Calculated properties

## ordered BeTe0.75Se0.25 (P-4m2, #115)
HSE results
theoretical band-gap energy: 2.62 eV

## RaCu2O2 (I4_1/amd, #141)
HSE results
theoretical band-gap energy: 2.60 eV